DFT results

(100) TlLaSe₂ surface (Fd3̄m, No. 227) | r2SCAN+rVV10 | surface energy 0.46 J m-2
KNa3Ta4Si8O28 (P1) | at 0 K, r2SCAN | largest linear electro-optic coefficient at constant strain 39.83 pm/V | maximum clamped electro-optic figure of merit n³r 229.2 pm/V | highest ratio of constant-strain n³r to relative permittivity along the field 10.93 pm/V
ThPt3Be (P4mm) | PBEsol | bulk modulus 187 GPa
TiVC (I-42d) | r2SCAN | intermediate-to-maximum principal plasma frequency ratio 0.73 | flat-surface solar absorptance 45 % | luminous transmittance in daylight (200 nm film) 0.00 % | plasmonic quality factor −ε_1/ε_2 at 555 nm 0.00 | R at 555 nm 51 % | difference in reflectivity between polarization directions at a wavelength of 555 nm 6 points
(102) ThPtSb₃ surface (Pbcm, No. 57) | r2SCAN | surface energy 0.72 J m-2
Cs₂HgGeTe₄ (Fddd, No. 70) | r2SCAN+rVV10 | magnetic moment 0.00 μ_B/atom
Cr₂SiB₂ (Cmmm, No. 65) | PBEsol | electrical resistivity at 300 K 15.2 μΩ cm
(001) TlAuS surface (P4₂/nmc, No. 137) | r2SCAN | surface energy 0.19 J m-2